DFT results

Within r2SCAN+rVV10, a (101)-oriented tetragonal FeIr2Ti3 surface (P4/mmm, No. 123) (14.0 Å thick film) is found to have a vacuum work function of 3.82 eV.